Calculated properties

We ran DD-r²SCANH+SOC on rock-salt PbSe (Fm-3m) (-1% biaxial strain in the (110) plane) (remark: doubtful: the gap is so narrow that the bands may be crossed or inverted) and found that its calculated electronic band gap is 0.02 eV. In experiments on unstrained PbSe (cubic, Fm-3m), the band gap is 0.27 eV (300 K).